{"formula": "Ba2CuO3", "sg": "Immm", "case": "-1.6% biaxial strain in the (001) plane", "xc": "GGA-PBEsol", "electronic density of states near the Fermi level (within about 0.2 eV) [states/eV per atom]": 0.118, "E_strained − E_unstrained [meV per atom]": 4.757, "mean biaxial stress (tension positive) [GPa]": -2.751}